Calculated properties

Within r²SCAN, an InGa₄PAs₄(0 1 0) slab (space group #44) (film thickness 6.0 Å) is found to have a nearest-neighbor distance averaged over all atoms of 2.444 Å, a separation of the film's two opposite outermost atomic planes of 4.714 Å and a separation of the closest pair of atoms of 2.359 Å. The (11-20) surface of K3Na3Bi2 (space group P3m1) (11.3 Å film) was studied in HSE, where its nearest-neighbor distance averaged over all atoms equals 3.308 Å, its separation of the film's two opposite outermost atomic planes equals 9.762 Å and its separation of the closest pair of atoms equals 3.027 Å. Within r²SCAN, an AgCu₃(1 1 0) slab (space group #123) (film thickness 7.6 Å) is found to have a nearest-neighbor distance averaged over all atoms of 2.499 Å, a separation of the film's two opposite outermost atomic planes of 6.080 Å and a separation of the closest pair of atoms of 2.396 Å. Within HSE, the (010) surface of CdHgZnSe3 (space group Cm) (6.3 Å film) is found to have a nearest-neighbor distance averaged over all atoms of 2.496 Å, a separation of the film's two opposite outermost atomic planes of 4.663 Å and a separation of the closest pair of atoms of 2.393 Å. Within r²SCAN, a Nb₂CN(11-20) slab (space group #194) (film thickness 6.2 Å) is found to have a nearest-neighbor distance averaged over all atoms of 2.108 Å, a separation of the film's two opposite outermost atomic planes of 4.706 Å and a separation of the closest pair of atoms of 2.085 Å. Within GGA-PBEsol, a (110) slab of Ta₃MnRu₂ (thickness ≈ 9 Å, V substituted for the outermost Mn) is found to have a nearest-neighbor distance averaged over all atoms of 2.616 Å, a vertical distance between the top and bottom atoms of 6.770 Å and a dNN between a substituted site and the rest of the film of 2.591 Å. a half-Heusler ScNiSb(1 1 0) slab (space group #216) (film thickness 10.7 Å) was studied in r²SCAN, where its nearest-neighbor distance averaged over all atoms equals 2.552 Å, its separation of the film's two opposite outermost atomic planes equals 8.873 Å and its separation of the closest pair of atoms equals 2.423 Å. a CaRhSn₂(0 0 1) slab (space group #63) (film thickness 14.9 Å) was studied in r²SCAN, where its nearest-neighbor distance averaged over all atoms equals 2.754 Å, its separation of the film's two opposite outermost atomic planes equals 14.06 Å and its separation of the closest pair of atoms equals 2.634 Å. Within r²SCAN, a Mg₂YPd(0 0 1) slab (space group #63) (film thickness 8.2 Å) is found to have a nearest-neighbor distance averaged over all atoms of 2.778 Å, a separation of the film's two opposite outermost atomic planes of 7.240 Å and a separation of the closest pair of atoms of 2.673 Å. a CdHg₄SeTe₄(0 1 0) slab (space group #44) (film thickness 4.6 Å) was studied in r²SCAN, where its nearest-neighbor distance averaged over all atoms equals 2.718 Å, its separation of the film's two opposite outermost atomic planes equals 2.985 Å and its separation of the closest pair of atoms equals 2.593 Å. a La₄Pd₂Sn₅(1 1 0) slab (space group #12) (film thickness 4.3 Å) was studied in r²SCAN, where its nearest-neighbor distance averaged over all atoms equals 2.815 Å, its separation of the film's two opposite outermost atomic planes equals 2.845 Å and its separation of the closest pair of atoms equals 2.672 Å. Within r²SCAN, the (001) surface of VFe2Pd6 (space group Fmmm) (11.5 Å film) (remark: doubtful) is found to have a nearest-neighbor distance averaged over all atoms of 2.594 Å, a separation of the film's two opposite outermost atomic planes of 9.764 Å and a separation of the closest pair of atoms of 2.554 Å. The (10-10) surface of IrPd2Te6 (space group P-31m) (18.5 Å film) was studied in r²SCAN, where its nearest-neighbor distance averaged over all atoms equals 2.635 Å, its separation of the film's two opposite outermost atomic planes equals 15.67 Å and its separation of the closest pair of atoms equals 2.596 Å. Within r²SCAN, the (100) surface of Ta6WMo (space group I4/mmm) (11.4 Å film) is found to have a nearest-neighbor distance averaged over all atoms of 2.747 Å, a separation of the film's two opposite outermost atomic planes of 9.035 Å and a separation of the closest pair of atoms of 2.692 Å. Within HSE, a Cs₂ZrCl₄Br₂(1 0 0) slab (space group #12) (film thickness 12.8 Å) is found to have a nearest-neighbor distance averaged over all atoms of 2.758 Å, a separation of the film's two opposite outermost atomic planes of 10.96 Å and a separation of the closest pair of atoms of 2.457 Å. A (100) slab of RhPt₅ (thickness ≈ 10 Å, Pd substituted for the outermost Pt) was studied in GGA-PBEsol, where its nearest-neighbor distance averaged over all atoms equals 2.696 Å, its vertical distance between the top and bottom atoms equals 7.684 Å and its dNN between a substituted site and the rest of the film equals 2.695 Å. Within r²SCAN, a RhAsTe(0 1 0) slab (space group #14) (film thickness 12.3 Å) is found to have a nearest-neighbor distance averaged over all atoms of 2.479 Å, a separation of the film's two opposite outermost atomic planes of 11.09 Å and a separation of the closest pair of atoms of 2.364 Å. Within r²SCAN, the (11-20) surface of InAlSb2 (space group R3m) (11.2 Å film) is found to have a nearest-neighbor distance averaged over all atoms of 2.705 Å, a separation of the film's two opposite outermost atomic planes of 9.800 Å and a separation of the closest pair of atoms of 2.655 Å. Within r²SCAN, a Hf₆GaBi₂(10-10) slab (space group #189) (film thickness 19.7 Å) is found to have a nearest-neighbor distance averaged over all atoms of 2.823 Å, a separation of the film's two opposite outermost atomic planes of 17.91 Å and a separation of the closest pair of atoms of 2.663 Å. a perovskite LaVO₃(1 0 0) slab (space group #62) (film thickness 5.5 Å) was studied in GGA-PBEsol (remark: not the ground state), where its nearest-neighbor distance averaged over all atoms equals 1.993 Å, its separation of the film's two opposite outermost atomic planes equals 4.726 Å and its separation of the closest pair of atoms equals 1.868 Å. a PdAgO₂(0 0 1) slab (space group #10) (film thickness 19.6 Å) was studied in r²SCAN, where its nearest-neighbor distance averaged over all atoms equals 2.039 Å, its separation of the film's two opposite outermost atomic planes equals 18.45 Å and its separation of the closest pair of atoms equals 1.986 Å. a VNi₃(0 0 1) slab (space group #59) (film thickness 8.7 Å) was studied in r²SCAN, where its nearest-neighbor distance averaged over all atoms equals 2.409 Å, its separation of the film's two opposite outermost atomic planes equals 7.112 Å and its separation of the closest pair of atoms equals 2.365 Å. Within r²SCAN, a CaPt₂GaSi(1 0 0) slab (space group #129) (film thickness 6.2 Å) is found to have a nearest-neighbor distance averaged over all atoms of 2.552 Å, a separation of the film's two opposite outermost atomic planes of 4.488 Å and a separation of the closest pair of atoms of 2.346 Å. a Hf₂PdSi₂(1 0 0) slab (space group #71) (film thickness 7.6 Å) was studied in r²SCAN, where its nearest-neighbor distance averaged over all atoms equals 2.540 Å, its separation of the film's two opposite outermost atomic planes equals 5.772 Å and its separation of the closest pair of atoms equals 2.369 Å. Within r²SCAN, a SrCa₂Zn₃(1 0 1) slab (space group #123) (film thickness 10.5 Å) is found to have a nearest-neighbor distance averaged over all atoms of 3.008 Å, a separation of the film's two opposite outermost atomic planes of 9.245 Å and a separation of the closest pair of atoms of 2.534 Å. Within r²SCAN, a RhCoZnAl(1 1 0) slab (space group #216) (film thickness 10.3 Å) is found to have a nearest-neighbor distance averaged over all atoms of 2.486 Å, a separation of the film's two opposite outermost atomic planes of 8.474 Å and a separation of the closest pair of atoms of 2.441 Å. Within GGA-PBEsol, the (100) surface of YFeB (space group P4/nmm) (7.0 Å film) is found to have a nearest-neighbor distance averaged over all atoms of 2.208 Å, a separation of the film's two opposite outermost atomic planes of 5.249 Å and a separation of the closest pair of atoms of 1.918 Å. a CrPt₅(1 1 0) slab (space group #123) (film thickness 7.7 Å) was studied in r²SCAN, where its nearest-neighbor distance averaged over all atoms equals 2.681 Å, its separation of the film's two opposite outermost atomic planes equals 6.324 Å and its separation of the closest pair of atoms equals 2.606 Å. an Ag₂Cu₃(1 1 0) slab (space group #123) (film thickness 7.9 Å) was studied in r²SCAN, where its nearest-neighbor distance averaged over all atoms equals 2.529 Å, its separation of the film's two opposite outermost atomic planes equals 6.211 Å and its separation of the closest pair of atoms equals 2.396 Å. Within r²SCAN, the (110) surface of Ag4Cu (space group P4/mmm) (8.1 Å film) is found to have a nearest-neighbor distance averaged over all atoms of 2.737 Å, a separation of the film's two opposite outermost atomic planes of 6.148 Å and a separation of the closest pair of atoms of 2.572 Å. The (110) surface of NbW3 (space group Fm-3m) (9.0 Å film) was studied in r²SCAN, where its nearest-neighbor distance averaged over all atoms equals 2.692 Å, its separation of the film's two opposite outermost atomic planes equals 6.868 Å and its separation of the closest pair of atoms equals 2.665 Å. Within HSE, a MgZn₂S₃(1 0 0) slab (space group #36) (film thickness 17.4 Å) is found to have a nearest-neighbor distance averaged over all atoms of 2.335 Å, a separation of the film's two opposite outermost atomic planes of 15.89 Å and a separation of the closest pair of atoms of 2.247 Å.